r2SCAN+rVV10 predicts that HF/monolayer MoSe2, freestanding (coverage 0.66 per nm², intact) has a surface deformation energy of 0.00 eV, a deformation energy of the adsorbate of 0.01 eV, an interaction energy between the deformed adsorbate and the deformed surface of -0.17 eV, a nonlocal correlation contribution to the adsorption energy (dispersion) of -0.06 eV, a zero-point vibrational energy difference upon adsorption of 0.03 eV and a maximum harmonic frequency of the adsorbate of 3868 cm^-1.

r2SCAN+rVV10 gives SiCl2 on the hydroxylated (0001) face of alpha-phase Al2O3 bearing 15.3 bridging OH nm⁻² (coverage 0.73 per nm², intact) a surface deformation energy of 0.96 eV, a deformation energy of the adsorbate of 0.15 eV, an interaction energy between the deformed adsorbate and the deformed surface of -2.77 eV, a nonlocal correlation contribution to the adsorption energy (dispersion) of -0.32 eV, a zero-point vibrational energy difference upon adsorption of 0.05 eV and a maximum harmonic frequency of the adsorbate of 590 cm^-1.

r2SCAN+rVV10 gives MoF6 adsorbed on bare Pt(111) (coverage 0.94 per nm², intact) a surface deformation energy of 0.01 eV, a deformation energy of the adsorbate of 0.08 eV, an interaction energy between the deformed adsorbate and the deformed surface of -0.73 eV and a nonlocal correlation contribution to the adsorption energy (dispersion) of -0.36 eV.

r2SCAN+rVV10 gives SiCl4 on the 2×1 reconstructed Ge(100) surface terminated by one H per dimer atom (coverage 0.78 per nm², intact) a surface deformation energy of 0.02 eV, a deformation energy of the adsorbate of 0.00 eV, an interaction energy between the deformed adsorbate and the deformed surface of -0.36 eV, a nonlocal correlation contribution to the adsorption energy (dispersion) of -0.30 eV, a zero-point vibrational energy difference upon adsorption of 0.01 eV and a maximum harmonic frequency of the adsorbate of 608 cm^-1.

r2SCAN+rVV10 predicts that SiMe3Cl adsorbed on α-quartz SiO2(0001) with 9.7 geminal silanols per nm² (coverage 0.70 per nm², intact) has a surface deformation energy of 0.02 eV, a deformation energy of the adsorbate of 0.01 eV, an interaction energy between the deformed adsorbate and the deformed surface of -0.43 eV and a nonlocal correlation contribution to the adsorption energy (dispersion) of -0.26 eV.

r2SCAN+rVV10 predicts that Si(nPr)(OMe)3 adsorbed on amorphous Si3N4 with 4.3 NH2 and 4.3 NH per nm² (coverage 0.43 per nm², intact) (remark: one small patch, and a learned potential made the glass; the surface is metastable, as it has a lower form) has a surface deformation energy of 0.12 eV, a deformation energy of the adsorbate of 0.04 eV, an interaction energy between the deformed adsorbate and the deformed surface of -1.04 eV and a nonlocal correlation contribution to the adsorption energy (dispersion) of -0.53 eV.

r2SCAN+rVV10 gives In(NMe2)3 adsorbed on hydroxylated wurtzite ZnO(10-10), with 3.0 terminal OH, 3.0 bridging OH and 3.0 H2O per nm² (coverage 0.75 per nm², intact) (remark: at best metastable, as a reacted form is lower in r2SCAN+rVV10; a bond of the surface opens) a surface deformation energy of 0.85 eV, a deformation energy of the adsorbate of 0.45 eV, an interaction energy between the deformed adsorbate and the deformed surface of -3.12 eV and a nonlocal correlation contribution to the adsorption energy (dispersion) of -0.66 eV.

r2SCAN+rVV10 gives SiH2I2 adsorbed at the hydroxylated (001) surface of anatase TiO2, with a terminal OH density of 4.7 nm⁻² (coverage 0.78 per nm², intact) (remark: the real surface's reconstruction is left out; at best metastable, as a reacted form is lower in r2SCAN+rVV10) a surface deformation energy of 0.01 eV, a deformation energy of the adsorbate of 0.00 eV, an interaction energy between the deformed adsorbate and the deformed surface of -0.58 eV, a nonlocal correlation contribution to the adsorption energy (dispersion) of -0.34 eV, a zero-point vibrational energy difference upon adsorption of 0.01 eV and a maximum harmonic frequency of the adsorbate of 2267 cm^-1.

r2SCAN+rVV10 predicts that AsH3 on clean β-Ga2O3(010) (coverage 0.73 per nm², intact) (remark: the surface is metastable, as it has a lower form; at best metastable, as a reacted form is lower in r2SCAN+rVV10) has a surface deformation energy of 0.29 eV, a deformation energy of the adsorbate of 0.14 eV, an interaction energy between the deformed adsorbate and the deformed surface of -1.48 eV, a nonlocal correlation contribution to the adsorption energy (dispersion) of -0.19 eV, a zero-point vibrational energy difference upon adsorption of 0.08 eV and a maximum harmonic frequency of the adsorbate of 2334 cm^-1.

r2SCAN+rVV10 predicts that Cl2 on Si(100)(2×1) with a single OH and a single H on each dimer, the OH groups aligned on one side of the row (coverage 0.85 per nm², intact) (remark: at best metastable, as a reacted form is lower in r2SCAN+rVV10) has a surface deformation energy of 0.03 eV, a deformation energy of the adsorbate of 0.01 eV, an interaction energy between the deformed adsorbate and the deformed surface of -0.43 eV, a nonlocal correlation contribution to the adsorption energy (dispersion) of -0.14 eV, a zero-point vibrational energy difference upon adsorption of 0.02 eV and a maximum harmonic frequency of the adsorbate of 475 cm^-1.

r2SCAN+rVV10 predicts that atomic Cl adsorbed on bare Si0.5Ge0.5(100), with buckled dimers (p(2×2)) (coverage 0.82 per nm²) (remark: one random arrangement of the alloy) has a surface deformation energy of 0.61 eV, an interaction energy between the deformed adsorbate and the deformed surface of -4.50 eV, a nonlocal correlation contribution to the adsorption energy (dispersion) of -0.10 eV, a zero-point vibrational energy difference upon adsorption of 0.03 eV and a maximum harmonic frequency of the adsorbate of 514 cm^-1.

r2SCAN+rVV10 gives SiH2Cl2 adsorbed on TiN(111), with a full layer of NH in the places of the next N (coverage 1.08 per nm², intact) (remark: an idealized termination) a surface deformation energy of 0.01 eV, a deformation energy of the adsorbate of 0.00 eV, an interaction energy between the deformed adsorbate and the deformed surface of -0.36 eV, a nonlocal correlation contribution to the adsorption energy (dispersion) of -0.26 eV, a zero-point vibrational energy difference upon adsorption of 0.01 eV and a maximum harmonic frequency of the adsorbate of 2275 cm^-1.

r2SCAN+rVV10 gives adsorbed SiCl4 on 4H-SiC(000-1):H with every surface C site bearing one H (coverage 1.02 per nm², intact) a surface deformation energy of 0.00 eV, a deformation energy of the adsorbate of 0.00 eV, an interaction energy between the deformed adsorbate and the deformed surface of -0.34 eV, a nonlocal correlation contribution to the adsorption energy (dispersion) of -0.28 eV, a zero-point vibrational energy difference upon adsorption of 0.01 eV and a maximum harmonic frequency of the adsorbate of 616 cm^-1.

r2SCAN+rVV10 predicts that Pt(MeCp)Me3 adsorbed on amorphous HfO2 with 6.7 OH per nm² (coverage 0.84 per nm², intact) (remark: one small patch, and a learned potential made the glass) has a surface deformation energy of 0.03 eV, a deformation energy of the adsorbate of 0.04 eV, an interaction energy between the deformed adsorbate and the deformed surface of -1.14 eV and a nonlocal correlation contribution to the adsorption energy (dispersion) of -0.71 eV.

r2SCAN+rVV10 gives HCl adsorbed on hydroxylated monoclinic ZrO2(001), with 7.5 bridging OH per nm² (coverage 0.93 per nm², intact) (remark: at best metastable, as a reacted form is lower in r2SCAN+rVV10) a surface deformation energy of 0.13 eV, a deformation energy of the adsorbate of 0.04 eV, an interaction energy between the deformed adsorbate and the deformed surface of -0.59 eV, a nonlocal correlation contribution to the adsorption energy (dispersion) of -0.14 eV, a zero-point vibrational energy difference upon adsorption of 0.05 eV and a maximum harmonic frequency of the adsorbate of 2255 cm^-1.

r2SCAN+rVV10 gives MeNH2 adsorbed on bare Co(0001) (coverage 1.19 per nm², intact) a surface deformation energy of 0.13 eV, a deformation energy of the adsorbate of 0.02 eV, an interaction energy between the deformed adsorbate and the deformed surface of -1.32 eV and a nonlocal correlation contribution to the adsorption energy (dispersion) of -0.26 eV.